DFT results

formula	symmetry	case	method	remark	result
Si2N2O	Cmc2_1, No. 36	N antisite on the O site, +1 charge state, spin-1, near-Cs symmetry	DFT-HSE06	HSE06, which gave the structure, may spread the hole too far	N↑ − N↓ summed over all N atoms 1.99 electrons; N↑ − N↓ summed over all O atoms 0.03 electrons; N↑ − N↓ summed over all Si atoms -0.02 electrons
beta-Si3N4	P6_3/m, No. 176	S-for-N substitution, S = 1/2 center of charge -2 and roughly C1 symmetry, on the N site coordinated by 3 Si at 1.74 Å on average	DFT-HSE06	this charge is never the stable one	N↑ − N↓ summed over all N atoms 0.23 electrons; N↑ − N↓ summed over all S atoms 0.14 electrons; N↑ − N↓ summed over all Si atoms 0.63 electrons